Computed values

compound, space group, case, method, result
HfMoN6Ti4, "C2/m, no. 12", "neutral N vacancy (VN) (next to 2 Hf and 4 Ti), 36-atom supercell", r2SCAN+D3(BJ), density of states N(E) averaged over approximately EF ± 0.4 eV 0.405 states/eV per atom
In2Ni9Sb, "P4/mmm, no. 123", -, PBEsol, density of states N(E) averaged over approximately EF ± 0.4 eV 1.047 states/eV per atom; near-EF spin polarization -9.11 %; maximum local spin moment 0.128 Bohr magnetons
Hf6In2Pt, "P-62m, no. 189", "neutral antisite Pt on the In sublattice (PtIn), 27-atom supercell", r2SCAN+D3(BJ), density of states N(E) averaged over approximately EF ± 0.4 eV 0.828 states/eV per atom
LaPdSi, "I41md, no. 109", -, PBEsol+U, density of states N(E) averaged over approximately EF ± 0.4 eV 0.670 states/eV per atom